Calculated properties

| compound | symmetry | system | theory | remark | result |
|---|---|---|---|---|---|
| AuBa2Ge3Pd4 | P-4m2, No. 115 | Cu atom occupying an Au lattice site, 1 in 4 | optPBE-vdW | doubtful: it includes the strain energy of another functional's geometry | substitutional energy 0.4 eV |
| CaCu2Sr2 | P4/mbm, No. 127 | Y atom occupying a Ca lattice site, 1 in 6 | r2SCAN+SOC | - | average DOS within approximately ±0.4 eV of the Fermi level 0.650 states/eV per atom |
| sodium peroxide | Immm, No. 71 | (0 1 0) face, 9.7 Å film | HSE06 | - | specific surface energy 0.5 J m⁻² |
| CaLa3Te4 | Cmmm | - | MVS | - | average DOS within approximately ±0.4 eV of the Fermi level 0.585 states/eV per atom |
| ordered Mg0.2Cd0.8S0.4Se0.6 | Cm, No. 8 | - | HSE06 | - | calculated widest DOS gap near the Fermi level EF 1.812 eV; calculated E_LUMO − E_HOMO 1.812 eV |
| PdZn5 | P-62m, No. 189 | (10-10) face, 8.2 Å film | HSE06 | - | calculated band gap 0.0 eV |
| Br3Cl3PtRa | Cm, No. 8 | - | PBEsol | - | directional harmonic mean hole mass ⟨1/mh*⟩⁻¹ 1.480 mₑ; mixing energy relative to RaPtCl6 and RaPtBr6 in the R-3m structure 7.614 meV/atom |
| C3Ta2Zr | Immm, No. 71 | neutral C vacancy (site 2 of 2), 30-atom cell | r2SCAN | - | avg. 1NN radial relaxation around the defect (+ outward, − inward) 0.098 angstrom; largest displacement of a host atom 0.142 angstrom |